Calculated properties

An O atom (neighbours Zn at 1.94 Å (which has 4 O), Zn at 1.99 Å (4 O), Zn at 2.10 Å (5 O), In at 2.15 Å (6 O); 3.1 Å from the defect) at an O vacancy (charge +2; the missing O was bonded to 4 Zn; nearest metals Zn at 2.2 Å, Zn at 2.2 Å, Zn at 2.3 Å, Zn at 2.6 Å and In at 2.9 Å) in amorphous In-Zn oxide (In:Zn = 1:5) was studied in r²SCAN (remark: such values missed their lab check; a learned potential made the glass), where its quadrupole coupling C_Q of ¹⁷O equals 2.26 MHz and its field-gradient asymmetry η equals 0.61.
Within PBEsol ΔSCF on r2SCAN+rVV10 geometries, an O atom (bonded to H and C; donating an H bond to O) of intact adsorbed acetylacetone (enol) on fluorinated ZnO(10-10) surface of wurtzite, 11.9 F per nm² (adsorbed at an areal density of 0.75/nm²) (remark: not checked against measurements; the surface is metastable, as it has a lower form; at best metastable, as a reacted form is lower; a bond of the surface opens) is found to have a core-level O 1s binding-energy shift (relative to O bonded to H and C in gaseous Hacac) of 1.20 eV.
Hf0.5Zr0.5O2, tetragonal, S.G. P42/nmc, cation sites 12.5% Sc and 6.25% W (zero pressure, one Hf13Zr13Sc4W2O64 SQS) was studied in r2SCAN+rVV10 (remark: this method missed its lab check; the tetragonal cell is distorted, and is tetragonal only on average), where its energy relative to the polar Pca21 phase equals 15.0 meV per formula unit.
Within optB88-vdW//rev-vdW-DF2, Mo deposition via MoCl5(g) + 5/6 Al(CH3)3(g) → Mo(s) + 5/6 AlCl3(g) + 5/2 CH3Cl(g) (remark: this method missed its lab check, putting depositions too far uphill) is found to have an electronic reaction energy of -1.17 eV, a reaction free energy with each gas at 1 bar (200 °C) of -1.84 eV, a reaction free energy with each gas at 1 bar (300 °C) of -1.98 eV and a reaction free energy with each gas at 1 bar (400 °C) of -2.12 eV.
W on C's site in C (Fd-3m) (charge +1, spin 1/2, about D2d symmetry, nucleus: C with 4 C at 1.54 to 1.56 Å, 2.96 Å from the atom with the most spin, mean of 8 alike) was studied in r2SCAN on HSE06 geometries, where its net spin on the atom (in its Voronoi cell) equals 0.002 electrons.
The Sc_{Si} defect in 3C-carborundum (F-43m, No. 216) (total spin moment of 1 μB in the 0 charge state and 0 μB in the -1 charge state) was studied in r²SCAN (remark: from an extrapolated curve; such barriers missed their lab check, and real ones can be far lower), where its Marcus capture barrier (electron capture at charge 0) equals 0.81 eV, its classical capture barrier from the configuration-coordinate curves (hole capture at charge -1) equals 0.00 eV and its Marcus capture barrier (hole capture at charge -1) equals 0.00 eV.
a t-ZrO2 (100) slab in vacuum (P42/nmc, 8 cation layers) (Miller indices referred to a 3.6 × 3.6 × 5.2 Å cell, 1 NH3 adsorbed per 37 Å² surface cell on each side) was studied in r2SCAN+rVV10 (remark: not checked against measurements; it may have no barrier to the lower form; sensitive to the arrangement of H; only metastable; the k-mesh can miss a band edge), where its electron affinity (from the bulk band edge, mean of both faces) equals 1.75 eV.
An isolated [100] wire in vacuum, 1.49 nm in diameter, of HfAl3 (I4/mmm, No. 139) (D0₂₂ structure, 40 atoms per repeat, Al30Hf10) was studied in r²SCAN (remark: not checked against measurements; partly reconstructed from the ideal cut; magnetic here, unlike the bulk, perhaps spuriously), where its excess energy over the bulk crystal (0 K) equals 0.592 eV/atom and its excess energy per nominal surface area (0 K) equals 2.07 J/m².
the silylation channel of the gas-phase SiH3N(CH3)2 + Si2Cl6 reaction leading to CH3N(CH3)SiH2SiCl3 + SiHCl3 was studied in CCSD(T)//ωB97X-D3(BJ) (remark: not checked against measurements), where its reaction enthalpy at 298 K equals -12.8 kJ/mol.
Within r²SCAN, an N vacancy near the interface of Si3N4 on the polar faces of GaN (1.5 Å into the amorphous Si3N4 from interface 1, the Ga face, (0001), of GaN against Si3N4) (remark: one site in one model; a metastable level in HSE06; the defect moves or rebonds away from this site; the same calculation in HSE06 missed its lab check) is found to have a transition level above valence band of GaN (+1/0) of 1.91 eV and a transition level above valence band of GaN (0/-1) of 1.43 eV.
Within LC-ωPBE-D3(BJ)/SMD//B3LYP-D4, the aqueous cleavage of the Ge-Ge bond of Ge(OGeH3)2(GeH3)-GeH3 (a cluster model of germanium under its native oxide) by water (pure water, 3 explicit water molecules added, via the associative pathway) (remark: this method missed its lab check; in ωB97M-V/SMD it lies below a neighboring minimum, so is no barrier from that side) is found to have a Gibbs energy of the first transition state relative to the separated reactants (Ge-O forms and 2 H transfers, 25 °C) of 99.8 kJ/mol and a Gibbs energy of the third transition state relative to the separated reactants (H transfer, 25 °C) of 122.8 kJ/mol.
Within PBEsol, the band of the antisymmetric Si-H stretch of SiH2 bonded to two O (one mode per cell) at the reacting site after the step O-SiH3* + H2O → O-SiH2(OH)* + H2 (earlier: SiH3(NiPr2) binds at O-H and loses NiPr2 as HNiPr2) on amorphous InGaZnO4 slab bearing 6.9 OH per square nanometer of surface (cell area 1.2 nm²) (remark: such values missed their lab check in r2SCAN+rVV10; one small patch, and a learned potential made the glass; the product may have lower forms) is found to have a harmonic wavenumber of 2028 cm-1.
bulk GaN (P63mc) in which zirconium occupies 6.25% of the gallium positions (impurity density 2.7×10²¹ cm⁻³) (neutral dopants in a periodic supercell, undoped r2SCAN lattice parameters, without SOC) was studied in LAK on r2SCAN geometries (remark: not checked against measurements; dopant states pin the Fermi level, so the carrier count is an estimate), where its magnetic moment per dopant equals 0.38 μB, its magnetic moment on Zr equals 0.22 μB and its magnetic moment on Zr's neighbors equals -0.02 μB.
Within HSE06, the Zr_{Sc}-Zr_{Sc} complex in cubic scandium sesquioxide (ground-state structure at each charge state q) (remark: the pair may not be bound; not checked against measurements) is found to have a lowest principal value of the elastic dipole (positive if it expands the crystal) (charge +2, Fermi level at the valence band top) of 4.5 eV, a middle principal value of the elastic dipole (positive if it expands the crystal) (charge +2, Fermi level at the valence band top) of 4.7 eV and a highest principal value of the elastic dipole (positive if it expands the crystal) (charge +2, Fermi level at the valence band top) of 4.9 eV.
An O atom (bonded to 2 In and 1 Zn; 3.90 Å from the defect) at an O vacancy (charge 0; the missing O was bonded to 4 In; nearest metals In at 1.8 Å, In at 1.9 Å, In at 1.9 Å, In at 3.6 Å and In at 3.7 Å) in amorphous 5:1:3 indium-gallium-zinc oxide was studied in r²SCAN (remark: not checked against measurements; a learned potential made the glass; with the core hole its sign may differ), where its initial-state O 1s binding-energy shift (relative to its element's mean in the defect-free film) equals -0.64 eV and its initial-state O 1s binding-energy shift (relative to the same atom without the defect) equals 0.04 eV.
Within r²SCAN, Zr segregated at the Σ3 (112)[1-10] symmetric tilt grain boundary in fcc Rh (replacing the most tightly squeezed rhodium atom, one solute atom for every 0.71 nm²) (remark: this method missed its lab check) is found to have a segregation energy from a substitutional site in bulk Rh (negative if bound) of 0.15 eV.
Within r2SCAN+rVV10, RuCp2 adsorbed on Si(111), with one OH on each top Si atom (adsorbed as the whole molecule, 0.87 per square nanometre) (remark: not checked against measurements; an idealized termination) is found to have an adsorption energy (negative if bound) of -0.62 eV.
Within r²SCAN, the recoil ejection of CuCl from the surface of Cu(100), with half a layer of Cl in fourfold hollows (c(2×2)) (kick along the outward normal to the group CuCl as a whole with ligands that it shared with its neighbours, which has 8 Cu-Cu, 1 Cu-Cl and 3 Cl-Cu bonds to the surface and whose Cu lies 1.66 Å below the highest atom, 1.01 nm² cell at 0 K) is found to have a mean Bader charge of the Cl bonded to it (before the kick) of -0.53 e and a mean Bader charge of the Cu bonded to it (before the kick) of 0.15 e.
Within PBEsol on HSE06 geometries, the Zr_{Al}-Si_{Al} complex in α-aluminum(III) oxide (R-3c, No. 167) (charge +1, spin 1/2, about C1 symmetry, nucleus: O with 3 Al at 1.84 to 1.93 Å and 1 Zr at 2.09 Å, 2.09 Å from the atom with the most spin) (remark: this charge is never the stable one) is found to have an isotropic ¹⁷O hyperfine coupling a of -1.22 MHz, an axial ¹⁷O hyperfine coupling b (A∥ = a + 2b) of -4.82 MHz, a quadrupole coupling eQVzz/h of ¹⁷O of -2.53 MHz and a net spin on the atom (in its Voronoi cell) of 0.057 electrons.
Within ωB97X-D3(BJ), gaseous Fe(dmbd)(CO)3⁺ (doublet, cation of: tricarbonyl(2,3-dimethylbutadiene)iron) is found to have a shortest Fe-C distance (center to ligand) of 1.847 Å, a longest Fe-C distance (center to ligand) of 2.147 Å, a smallest C-Fe-C angle of 92 degrees, a largest C-Fe-C angle of 96 degrees, a smallest C-Fe-dmbd angle of 107 degrees and a largest C-Fe-dmbd angle of 129 degrees.
Within ωB97M-V//ωB97X-D3(BJ), the gas-phase oxidative addition NbCp(CO)3 + CH4 → NbH(CH3)Cp(CO)3 is found to have a Eckart tunneling factor at the highest transition state (100 °C) of 2, a Eckart tunneling factor at the highest transition state (200 °C) of 1.5, a Eckart tunneling factor at the highest transition state (300 °C) of 1.3 and a Eckart tunneling factor at the highest transition state (400 °C) of 1.2.
Within rev-vdW-DF2, SiH4 on Si-terminated Mo3Si(110) with 6.7 I atoms per nm² preadsorbed (surface cell area 1.35 nm²) (remark: this method missed its lab check on clean surfaces; an adsorbed state may be short-lived; it binds differently on the clean surface) is found to have a change in adsorption energy from the clean surface (positive if weaker) of 1.21 eV.
An O atom (bonded to 1 In and 2 Ga; 2.85 Å from the defect) at interstitial H (charge +1; as a hydroxyl; nearest metals Ga at 2.4 Å, Ga at 2.5 Å, Ga at 2.9 Å, Ga at 2.9 Å and In at 3.4 Å) in amorphous In-Ga-Zn oxide (In:Ga:Zn = 2:3:1) was studied in LAK on r2SCAN geometries (remark: such values missed their lab check; a learned potential made the glass), where its quadrupole coupling C_Q of ¹⁷O equals 5.71 MHz.
Within r2SCAN with semicore states, a Zn atom (bonded to 4 O at 1.92 to 2.05 Å) in amorphous 2:1:2 indium-gallium-zinc oxide (sample 7, generated by quenching, no defect introduced) (remark: such values missed their lab check; a learned potential made the glass) is found to have a quadrupole coupling C_Q of ⁶⁷Zn of 25.5 MHz.